With r2SCAN, averaged at 300 K, we obtain for Ba₂FeIO₆ (space group #225) an avg. mh* of 0.32 m_0.
With r2SCAN, averaged at 300 K, we obtain for Ge₂TeI₂ (space group #166) an avg. mh* of 0.37 m_0.